Q: What does r²SCAN's bands fitted to HSE06's (with spin-orbit coupling) give for InAsSe in Pnma?
A: The SOC-included HSE06 gap of the input bands is 1.17 eV.

Task: estimate the r2SCAN result for Pd2NiTi in Cmcm.
Answer: volume 13.7 Å³/atom